DFT results

r2SCAN+rVV10 gives the (0001) surface of TlCu3In6SiTe13 (R3) (remark: may be polar) a surface formation energy of 0.48 J/m².

r2SCAN gives the (10-10) surface of Ba3IrN3 (P63/m) a surface formation energy of 0.54 J/m².

r2SCAN+rVV10 predicts that a (011)-oriented surface of Cs4Te3S3 (P21) has a surface formation energy of 0.27 J/m².

r2SCAN gives a (11-23)-oriented surface of YCu3Te3 (R-3) a surface formation energy of 0.24 J/m².

r2SCAN gives the (101) surface of HgGa2SiSb4 (I-42m) a surface formation energy of 0.57 J/m².

r2SCAN gives a (01-15)-oriented surface of Ti4SiN3 (R-3m) a surface formation energy of 1.91 J/m².

r2SCAN+rVV10 predicts that a (10-11)-oriented surface of NaSnN (P63mc) (remark: may be polar) has a surface formation energy of 1.00 J/m².

r2SCAN+rVV10 gives a (01-1)-oriented surface of Cu2InAlSeS3 (P1) a surface formation energy of 0.67 J/m².